O_i migration along the (011) twin boundary of C54-phase TiSi2, with a the shortest axis and c the longest by GGA-PBEsol (remark: not checked against measurements) => energy of the defect at the boundary minus that of the same defect in bulk TiSi2 -0.72 eV